Computed values

1. CdHg$_2$Zn$_2$Se$_5$ in I$\bar{4}$m2, tetragonal, +1% isotropic strain within the (001) plane: DFT-r2SCAN energy relative to the unstrained cell 0.845 meV/atom, mean in-plane stress, positive in tension 0.506 GPa
2. YMgAl in Imma, orthorhombic: DFT-HSE06 volume 22.8 Å³ per atom
3. VGe$_2$ in I4/mmm, tetragonal: DFT-r2SCAN resistivity times mean free path, ρλ (in the basal plane) 11.56 10⁻¹⁶ Ω m², resistivity times mean free path, ρλ (along c) 16.26 10⁻¹⁶ Ω m²
4. Si$_5$C$_3$Sn$_2$ in Imm2, orthorhombic: DFT-HSE06 volume 15.8 Å³ per atom